- C24H34N2O10 (P-1): r²SCAN+rVV10 shifted to the HSE06 gap refractive index n at 14° from [100] (λ = 589 nm) 1.57, index of refraction at 589 nm for light polarized 47° from the c-axis 1.74, n (λ = 589 nm, E at 30° to b) 1.79
- HfTeSe (C2/m): r²SCAN+rVV10 shifted to the HSE06 gap n (E ∥ b, λ = 589 nm) 4.19, n(589 nm) for E ⊥ bc 3.19, index of refraction along c at a wavelength of 589 nm 4.91
- Ba4ZrAs4 (P42/nmc): r²SCAN+rVV10 shifted to the HSE06 gap RI at 589 nm (polarization ⊥ c) 3.51, index of refraction along c at a wavelength of 589 nm 3.70
- Rb2Ba2UO6 (C2/m): r²SCAN shifted to the HSE06 gap n(589 nm, E ⊥ ab) 1.74, index of refraction along a at a wavelength of 589 nm 1.81, n (E ∥ b, λ = 589 nm) 1.84
- RuBrCl5 (C2/c): r²SCAN+rVV10 shifted to the HSE06 gap index of refraction at 589 nm for light polarized 31° from the c-axis 2.66, refractive index n at 50° from [100] (λ = 589 nm) 2.99, n (E ∥ b, λ = 589 nm) 3.78
- Pb2As2O7 (C2/m): r²SCAN shifted to the HSE06 gap principal refractive index at 589 nm (axis nearly normal to the ab plane) 1.95, n (E ∥ b, λ = 589 nm) 2.01, refractive index n at 8° from [100] (λ = 589 nm) 2.02; vs expt.: Pb2As2O7 (phase not stated): refractive index 2.03
- NpHBr6 (C2/m): r²SCAN+rVV10 shifted to the HSE06 gap n (E ∥ b, λ = 589 nm) 2.05, refractive index n at 32° from [100] (λ = 589 nm) 2.12, index of refraction at 589 nm for light polarized 57° from the c-axis 3.09
- Cu2PdF8 (P21/c): r²SCAN shifted to the HSE06 gap refractive index n at 29° from [100] (λ = 589 nm) 2.02, n (E ∥ b, λ = 589 nm) 2.07, index of refraction at 589 nm for light polarized 54° from the c-axis 2.18
- SrLaAl3O7 (Cmm2): r²SCAN shifted to the HSE06 gap index of refraction along a at a wavelength of 589 nm 1.73, n (E ∥ b, λ = 589 nm) 1.76, index of refraction along c at a wavelength of 589 nm 1.74
- CaMn3(P2O7)2 (P21/c): r²SCAN+U shifted to the HSE06 gap n (E ∥ b, λ = 589 nm) 1.68, refractive index at 589 nm nearly normal to the bc plane 1.69, index of refraction at 589 nm for light polarized 7° from the c-axis 1.69
- Mg3Ti2VN6 (P-1): r²SCAN shifted to the HSE06 gap index of refraction at 589 nm for light polarized 25° from the c-axis 2.52, refractive index n at 43° from [100] (λ = 589 nm) 3.21, refractive index n at 48° from [100] (λ = 589 nm) 3.46
- CsTl2LaBr6 (R3): r²SCAN shifted to the HSE06 gap + spin-orbit coupling RI at 589 nm (polarization ⊥ c) 1.90, index of refraction along c at a wavelength of 589 nm 1.87
- Tl3YSc2Se6 (C2/m): r²SCAN+rVV10 shifted to the HSE06 gap index of refraction along a at a wavelength of 589 nm 3.14, n (E ∥ b, λ = 589 nm) 3.15, n(589 nm, E ⊥ ab) 3.38
- RbPmSe2 (R-3m): r²SCAN+rVV10 shifted to the HSE06 gap RI at 589 nm (polarization ⊥ c) 2.48, index of refraction along c at a wavelength of 589 nm 2.31
- C12H6N18ORb2 (C2/c): r²SCAN+rVV10 shifted to the HSE06 gap index of refraction at 589 nm for light polarized 19° from the c-axis 1.63, n (E ∥ b, λ = 589 nm) 1.69, refractive index n at 40° from [100] (λ = 589 nm) 2.13
- Ag5Br4F (R3m): r²SCAN+rVV10 shifted to the HSE06 gap RI at 589 nm (polarization ⊥ c) 2.08, index of refraction along c at a wavelength of 589 nm 2.10
- KNaCo2Br8 (P1): r²SCAN+U+rVV10 shifted to the HSE06 gap refractive index n at 60° from [100] (λ = 589 nm) 2.41, index of refraction at 589 nm for light polarized 30° from the c-axis 2.50, refractive index n at 32° from [100] (λ = 589 nm) 2.81
- C12H11ClO4S (P-1): r²SCAN+rVV10 shifted to the HSE06 gap n (λ = 589 nm, E at 53° to b) 1.59, index of refraction at 589 nm for light polarized 30° from the c-axis 1.81, refractive index n at 25° from [100] (λ = 589 nm) 1.95
- Ti3Ni4Bi2Sb2 (I-42m): r²SCAN shifted to the HSE06 gap RI at 589 nm (polarization ⊥ c) 4.86, index of refraction along c at a wavelength of 589 nm 4.61
- ZnSnO2 (C2/m): r²SCAN shifted to the HSE06 gap refractive index n at 5° from [100] (λ = 589 nm) 2.48, n (λ = 589 nm, E at 3° to b) 2.65, principal refractive index at 589 nm (axis nearly normal to the ab plane) 2.65
- ScUO4 (P21/c): r²SCAN+U shifted to the HSE06 gap index of refraction at 589 nm for light polarized 24° from the c-axis 2.06, n (E ∥ b, λ = 589 nm) 2.07, refractive index n at 46° from [100] (λ = 589 nm) 2.23
- Mg3FeO4 (C2/m): r²SCAN+U shifted to the HSE06 gap index of refraction at 589 nm for light polarized 40° from the c-axis 1.84, n (E ∥ b, λ = 589 nm) 1.84, refractive index n at 41° from [100] (λ = 589 nm) 1.86
- LiCa2PuO6 (P21/c): r²SCAN shifted to the HSE06 gap index of refraction at 589 nm for light polarized 4° from the c-axis 2.21, n (E ∥ b, λ = 589 nm) 2.22, refractive index at 589 nm nearly normal to the bc plane 2.24
- Li2CuPtO4 (P2/m): r²SCAN shifted to the HSE06 gap refractive index n at 20° from [100] (λ = 589 nm) 2.16, index of refraction at 589 nm for light polarized 48° from the c-axis 2.37, n (λ = 589 nm, E at 4° to b) 2.43